DFT results

compound, space group, method, bulk modulus [GPa]
Ti7NbC4, "R3m, No. 160", GFN1-xTB (tight binding), 200
HfZrTiGeO8, "I-4, No. 82", SevenNet-0 (machine-learned potential), 200
SnGeSb4Se8, "Cm, No. 8", PET-OMAD-S+D3(BJ) (machine-learned potential), 39
Li3AlGa2O6, "C2/m, No. 12", MACE-MPA-0 (machine-learned potential), 138
WMoC, "I-4m2, No. 119", DFT (PBE), 296
In3GaAl2P6, "P1, No. 1", PET-OMAD-S (machine-learned potential), 73
Cs2ZnCl4, "P2_1/m, No. 11", PET-OMat-S (machine-learned potential), 6
Sn3CSi8, "Cm, No. 8", PET-OMAD-S (machine-learned potential), 82
TaMoC2, "P-6m2, No. 187", PET-MAD-S 1.6 (machine-learned potential), 252
luzonite AlGa3As4, P-43m, DFT (PBEsol), 71
BaSrTiSnO6, "F-43m, No. 216", DFT-LDA, 182
Sn6Ge3Si5, "Cm, No. 8", MACE-MPA-0 (machine-learned potential), 56